Computed values

## Li4SSe [P4/mmm], (101) surface, 6.7 Å film
r2SCAN results
ionisation energy: 4.8 eV

## monoclinic Sc$_{2}$In$_{2}$GaN$_{5}$(110) surface [C2/m], 12.1 Å film
r²SCAN+rVV10 results
ionisation energy: 4.4 eV

## Zn5Se2Te3 [Imm2], (100) surface, 6.3 Å film
HSE06 results
ionisation energy: 6.0 eV

## rhombohedral ordered CdS$_{0.4}$Se$_{0.6}$(11$\bar{2}$0) surface [R3m], 8.5 Å film
r2SCAN results
ionisation energy: 6.1 eV